Computed values

With r2SCAN on r2SCAN+rVV10 geometries, we obtain for the reaction Si-F + HCl → Si-Cl + HF of one molecule with one Si-F bond in FSG dielectric (SiOF) with [F] = 7 at.% (Si36F8O68) (one typical 1.58 Å bond, first coordination shell of the target Si: 1 × F at 1.58 Å and 3 × O at 1.60, 1.60, 1.62 Å, leaving F 1-fold coordinated by Si) (remark: the same calculation in r2SCAN+rVV10 missed its lab check on reaction energies; the glass is a bond-switching model) a reaction energy (relative to the gas-phase molecule and pristine glass, by-product in the gas phase, negative if exothermic) of 0.79 eV.
Calculations on a surface N atom (bonded to H and Si, and to Hf of the adsorbate; accepting an H bond from N; level with the adsorbate-free surface's top heavy atom) beside the adsorbed product of the step N-H* + Hf(NEtMe)4 → N-Hf(NEtMe)3* + HNEtMe on α-cristobalite-type SiO2(101) with a surface NH2 concentration of 4.9 × 10¹⁸ m⁻² (coverage = 0.61/nm2) with r2SCAN ΔSCF on r2SCAN+rVV10 geometries (remark: its lab check passed, but had no case like this; one of several forms of this termination; the surface is metastable, as it has a lower form; the product may have lower forms) yield a binding energy Eb of the nitrogen 1s level with respect to the vacuum level of the surface without adsorbates (calibrated to one measured line) of 401.26 eV.
Calculations on an In atom (bonded to 5 O; 3.82 Å from the defect) at interstitial H (charge -1; as H on metal; nearest metals Zn at 1.6 Å, Ga at 1.9 Å, Zn at 2.7 Å, Zn at 3.0 Å and Zn at 3.6 Å) in amorphous-phase InGaZnO4 with LAK on r2SCAN geometries (remark: such values missed their lab check, which had only other elements; a learned potential made the glass; usually not the lowest form at this charge) yield a C_Q(¹¹⁵In) of 191 MHz.
Calculations on the reaction GaCH3(g) + NH2* → NH(GaH(CH3))* (insertion in a surface bond) at a surface Al atom on H-terminated AlN(0001) apart from the reaction site (θ(H) = 3/4, H adsorbed on a neighbouring Al atom, in-plane cell area 1.00 nm²) with transition-state theory on r2SCAN+rVV10 (remark: not checked against measurements; a higher saddle may lie on the way; an electron probably moves on adsorption; the surface has already gained unpaired spins; the surface rearranged as it relaxed) yield a log10 of the surface reaction rate constant in s⁻¹, starting from the adsorbed state, at 1100 °C of 9.3, a log10 of the surface reaction rate constant in s⁻¹, starting from the adsorbed state, at 1350 °C of 9.9 and a log10 of the surface reaction rate constant in s⁻¹, starting from the adsorbed state, at 1600 °C of 10.4.